Computed values

LAK on r2SCAN geometries predicts that an In atom (neighbours O at 2.08, 2.14, 2.21 and 2.29 Å; nearest metal Zn at 2.81 Å; 1.78 Å from the defect) with the most spin in its sphere at an O vacancy (charge +1; the missing O was bonded to 1 In, 1 Ga and 1 Zn; nearest metals In at 1.8 Å, Ga at 2.2 Å, Zn at 2.2 Å, Zn at 2.8 Å and Ga at 3.0 Å) in a-InGaZnO4 obtained at a quenching rate of 3 K ps⁻¹ (remark: not checked against measurements; a learned potential made the glass; it may ionize in a larger cell; the isotropic part lacks core polarization; this form is never the stable one in HSE06) has a Fermi contact term for ¹¹⁵In of 2990 MHz, a principal value of A(¹¹⁵In) with the smallest magnitude of 2936 MHz, a ¹¹⁵In A-tensor principal value (middle by absolute value) of 2940 MHz and a ¹¹⁵In A-tensor principal value (largest by absolute value) of 3095 MHz.